Computed values

clean TiN(100) slab, C atom (bonded to 3 H and C; one of 3 alike) of intact adsorbed GaEt3, adsorbate coverage of 0.86 per nm²; PBEsol ΔSCF on r2SCAN+rVV10 geometries (remark: not checked against measurements; the hole is probably overscreened in this small cell); ΔBE (C 1s, adsorbate-free surface WF added) vs. C bonded to 3 H and C in TEGa gas -1.84 eV
silanol-terminated SiO₂ (α-cristobalite, (101) face) with 4.9 single ≡Si–OH sites per nm², C atom (in C6H16MoN3; bonded to N and 3 C) of the adsorbed product of the step O-Mo(NtBu)2(NMe2)* → O-Mo(NtBu)(NMe2)(NH)* + Me2C=CH2 (earlier: Mo(NtBu)2(NMe2)2 binds at O-H and loses NMe2 as HNMe2), adsorbate coverage of 0.61 per nm²; PBEsol ΔSCF on r2SCAN+rVV10 geometries (remark: not checked against measurements; the product may have lower forms); core-level C 1s binding-energy shift (relative to C bonded to N and 3 C in gaseous Mo(NtBu)2(NMe2)2) 0.58 eV
clean Mo(110), C atom (bonded to O and Ru, and to 2 Mo of the surface) of intact adsorbed RuCpEt(CO)2, adsorbate coverage of 0.89 per nm²; r2SCAN ΔSCF on r2SCAN+rVV10 geometries (remark: not checked against measurements); core-level C 1s binding-energy shift (relative to C bonded to O and Ru in gaseous RuCpEt(CO)2, after adding the adsorbate-free surface's work function) -3.37 eV; initial-state part of the C 1s shift (relative to C bonded to O and Ru in gaseous RuCpEt(CO)2, after adding the adsorbate-free surface's work function) -0.02 eV; final-state (screening) part of the C 1s shift (relative to C bonded to O and Ru in gaseous RuCpEt(CO)2, after adding the adsorbate-free surface's work function) -3.35 eV
clean Rh(111), C atom (in C2H6Si; bonded to 3 H and Si; one of 2 alike) of reacted SiMe3Cl (split into C2H6Si (on Rh), CH3 (on Rh) and Cl (on Rh)), adsorbate coverage of 1.01 per nm²; PBEsol ΔSCF on r2SCAN+rVV10 geometries (remark: not checked against measurements; other products may be lower); C 1s core-level shift relative to C bonded to 3 H and Si in gas-phase SiMe3Cl (adsorbate-free surface's work function added) -1.39 eV
hydroxylated monoclinic HfO2(-111), with 2.3 terminal OH and 2.3 bridging OH per nm², C atom (bonded to 2 O and C, and to O of the surface) of intact adsorbed CF3COOH, coverage 0.76 per nm²; HSE06 ΔSCF on r2SCAN+rVV10 geometries (remark: not checked against measurements; at best metastable, as a reacted form is lower; a bond of the surface opens); C 1s XPS chemical shift referenced to the C atom bonded to C and 2 O in the free CF₃COOH molecule -1.94 eV
clean Ir(111), C atom (in C14H17Ru; bonded to 3 C and Ru) of reacted Ru(EtCp)2 (split into C14H17Ru (on Ir) and H (on Ir)), adsorbate coverage of 0.98 per nm²; PBEsol ΔSCF on r2SCAN+rVV10 geometries (remark: not checked against measurements; other products may be lower); core-level C 1s binding-energy shift (relative to C bonded to 3 C and Ru in gaseous Ru(EtCp)2, after adding the adsorbate-free surface's work function) 0.37 eV
a-Al₂O₃ with OH coverage of 7.2 nm⁻², C atom (in C2H5; bonded to 3 H and C) of reacted ZnEt2 (split into C2H5Zn (on O) and C2H5 (on Al)), adsorbate coverage of 0.45 per nm²; PBEsol ΔSCF on r2SCAN+rVV10 geometries (remark: not checked against measurements; one small patch, and a learned potential made the glass; the surface is metastable, as it has a lower form; other products may be lower); core-level C 1s binding-energy shift (relative to C bonded to 3 H and C in gaseous ZnEt2) -0.94 eV
O(2×2)/Ru(0001) surface with hcp-site O at 1/4 ML coverage, C atom (bonded to 3 H and Ga; C-Ga 1.97 Å; one of 2 alike) of intact adsorbed GaMe3, adsorbate coverage of 0.99 per nm²; RPBE ΔSCF on r2SCAN+rVV10 geometries (remark: not checked against measurements; at best metastable, as a reacted form is lower); chemical shift ΔE_b of the C 1s core level, vacuum-referenced by adding the adsorbate-free surface's work function, relative to C bound to 3 H and Ga in an isolated Ga(CH3)3 molecule -1.59 eV
bare Si(100) in the p(2×2) buckled-dimer reconstruction, C atom (bonded to 2 O, and to Si of the surface) of intact adsorbed CO2, adsorbate coverage of 0.85 per nm²; r2SCAN ΔSCF on r2SCAN+rVV10 geometries (remark: not checked against measurements; less sure, as electrons probably drifted into a level that the hole pulls down); C 1s core-level shift with respect to C bound to 2 O atoms in gaseous CO₂ -5.48 eV; C 1s core-level shift minus its initial-state part, relative to C bonded to 2 O in gas-phase CO₂ -4.18 eV
hydroxylated (1̄11) surface of monoclinic ZrO₂ with 4.5 bridging OH groups per nm², C atom (in C9H24HfN3; bonded to 2 H, N and C; one of 3 alike) of the adsorbed product of the step O-H* + Hf(NEtMe)4 → O-Hf(NEtMe)3* + HNEtMe, adsorbate coverage of 0.75 per nm²; PBEsol ΔSCF on r2SCAN+rVV10 geometries (remark: not checked against measurements; the product may have lower forms); carbon 1s core-electron binding energy shift (ΔCEBE) from C bonded to 2 H, N and C in gaseous tetrakis(ethylmethylamino)hafnium -0.71 eV
clean W(110), C atom (in C8H22MoN4; bonded to 2 H and N, and to W of the surface) of reacted Mo(NMe2)4 (split into C8H22MoN4 (on W) and 2 × H (on W)), adsorbate coverage of 0.88 per nm²; PBEsol ΔSCF on r2SCAN+rVV10 geometries (remark: not checked against measurements; other products may be lower); core-level C 1s binding-energy shift (relative to C bonded to 3 H and N in gaseous Mo(NMe2)4, after adding the adsorbate-free surface's work function) -1.73 eV
Si₀.₅Ge₀.₅(100)-(2×1) slab whose dimer atoms each carry one H, C atom (in CH3In; bonded to 3 H and In) of reacted InMe3 (split into CH3In (on Ge) and 2 × CH3 (on Si)), adsorbate coverage of 0.82 per nm²; HSE06 ΔSCF on r2SCAN+rVV10 geometries (remark: not checked against measurements; one random arrangement of the alloy; other products may be lower); ΔE_B(C 1s) relative to gas-phase TMIn (C bound to 3 H and In) -1.07 eV
clean Cu(111), C atom (bonded to 3 H and Al; one of 2 alike) of intact adsorbed AlMe3, adsorbate coverage of 1.14 per nm²; r2SCAN ΔSCF on r2SCAN+rVV10 geometries (remark: not checked against measurements); C 1s core-level shift (CLS) referenced to C coordinated by 3 H and Al in the free AlMe3 molecule, aligned to the vacuum level by adding the adsorbate-free surface's work function -1.74 eV; initial-state part of the C 1s shift (relative to C bonded to 3 H and Al in gaseous AlMe3, after adding the adsorbate-free surface's work function) 0.58 eV; final-state (screening) part of the C 1s shift (relative to C bonded to 3 H and Al in gaseous AlMe3, after adding the adsorbate-free surface's work function) -2.32 eV
alpha-Ge, carbon substitutional adjacent to fluorine at an interstitial site, at the measured lattice, charge -1, atom: C with 4 Ge at 2.08 to 2.13 Å and 1 F at 2.67 Å, part of the defect; PBEsol ΔSCF on r2SCAN geometries (remark: such values missed their lab check; one k-point can split like atoms by about 0.3 eV; less sure, as charge may have moved towards the hole); C 1s core-level shift with respect to C_Ge in the 0 charge state -0.38 eV
SiO₂/4H-SiC (polar faces), C atom (bonded to 4 Si at 1.78 to 1.87 Å; 2.7 Å from the defect's centre; 1.6 Å into the 4H-SiC from the interface at the Si face (0001) of 4H-SiC) at interstitial H (charge -1; 0.6 Å into the amorphous SiO2 from the interface at the Si face (0001) of 4H-SiC) in a stack; r2SCAN ΔSCF on HSE06 geometries (remark: atoms' shifts narrowly missed their lab check; one small model of the interface); C 1s core-level shift (CLS) referenced to the average binding energy inside the 4H-SiC with the defect absent -1.27 eV
a-InGaZnO₄ with OH coverage of 6.9 nm⁻², C atom (in C6H17N2OZr; bonded to 3 H and C; one of 2 alike) of the adsorbed product of the step O-Zr(NEtMe)3* + H2O → O-Zr(NEtMe)2(OH)* + HNEtMe (earlier: Zr(NEtMe)4 binds at O-H and loses NEtMe as HNEtMe), adsorbate coverage of 0.86 per nm²; r2SCAN ΔSCF on r2SCAN+rVV10 geometries (remark: not checked against measurements; one small patch, and a learned potential made the glass; the surface is metastable, as it has a lower form; the product may have lower forms); core-level C 1s binding-energy shift (relative to C bonded to 3 H and C in gaseous Zr(NEtMe)4) -0.45 eV; initial-state part of the C 1s shift (relative to C bonded to 3 H and C in gaseous Zr(NEtMe)4) 0.29 eV; final-state (screening) part of the C 1s shift (relative to C bonded to 3 H and C in gaseous Zr(NEtMe)4) -0.74 eV